DFT results

When Ni5Al3Ge2 (space group #63) is calculated with r2SCAN, the σ_abs/V for a small spherical nanoparticle in water at λ = 400–700 nm is 18 μm²/μm³ and the σ_abs/V for a small spherical nanoparticle in water at λ = 700–1350 nm is 6.6 μm²/μm³.
When Y4SbTeSe2 (space group P2/m) is calculated with r²SCAN+rVV10, the σ_abs/V for a small spherical nanoparticle in water at λ = 400–700 nm is 20 μm²/μm³ and the σ_abs/V for a small spherical nanoparticle in water at λ = 700–1350 nm is 16 μm²/μm³.
When LaScPd2Zn2 (space group #164) is calculated with r2SCAN, the σ_abs/V for a small spherical nanoparticle in water at λ = 400–700 nm is 24 μm²/μm³ and the σ_abs/V for a small spherical nanoparticle in water at λ = 700–1350 nm is 4.8 μm²/μm³.
When YAg5 (space group C2/m) is calculated with r2SCAN, the σ_abs/V for a small spherical nanoparticle in water at λ = 400–700 nm is 30 μm²/μm³ and the σ_abs/V for a small spherical nanoparticle in water at λ = 700–1350 nm is 5.0 μm²/μm³.
We ran r2SCAN on Y5P4O (space group #79) and found that its σ_abs/V for a small spherical nanoparticle in water at λ = 400–700 nm is 10 μm²/μm³ and its σ_abs/V for a small spherical nanoparticle in water at λ = 700–1350 nm is 11 μm²/μm³.
When LaMgIrIn3 (space group #51) is calculated with r2SCAN, the σ_abs/V for a small spherical nanoparticle in water at λ = 400–700 nm is 14 μm²/μm³ and the σ_abs/V for a small spherical nanoparticle in water at λ = 700–1350 nm is 3.6 μm²/μm³.
When RuIrZn (space group #107) is calculated with r2SCAN, the σ_abs/V for a small spherical nanoparticle in water at λ = 400–700 nm is 8.4 μm²/μm³ and the σ_abs/V for a small spherical nanoparticle in water at λ = 700–1350 nm is 3.5 μm²/μm³.
We ran r2SCAN on CaPdZn3 (space group #63) and found that its σ_abs/V for a small spherical nanoparticle in water at λ = 400–700 nm is 23 μm²/μm³ and its σ_abs/V for a small spherical nanoparticle in water at λ = 700–1350 nm is 3.5 μm²/μm³.
We ran r2SCAN on cubic perovskite RbYbF3 and found that its σ_abs/V for a small spherical nanoparticle in water at λ = 400–700 nm is 4.1 μm²/μm³ and its σ_abs/V for a small spherical nanoparticle in water at λ = 700–1350 nm is 1.4 μm²/μm³.
We ran r2SCAN on YbRh6As4 (space group #187) and found that its σ_abs/V for a small spherical nanoparticle in water at λ = 400–700 nm is 13 μm²/μm³ and its σ_abs/V for a small spherical nanoparticle in water at λ = 700–1350 nm is 5.2 μm²/μm³.
When Ti4PdAl (space group #123) is calculated with r2SCAN, the σ_abs/V for a small spherical nanoparticle in water at λ = 400–700 nm is 15 μm²/μm³ and the σ_abs/V for a small spherical nanoparticle in water at λ = 700–1350 nm is 3.6 μm²/μm³.
We ran r2SCAN on Mg4In2Ga3 (space group C2/m) and found that its σ_abs/V for a small spherical nanoparticle in water at λ = 400–700 nm is 5.5 μm²/μm³ and its σ_abs/V for a small spherical nanoparticle in water at λ = 700–1350 nm is 1.5 μm²/μm³.